First-principles data

Compound & Symmetry & Method & Volume per atom [Å^3/atom] \\
\hline
MgSn$_2$F$_6$ (magnesium tin fluoride) & P2$_1$/c & r2SCAN & 18.6 \\